Computed values

Crystal, Space group, Theory, Cell volume per atom [Å3/atom]
Ga2MgSe4, #111, PET-OMAD-S (machine-learned potential), 24.8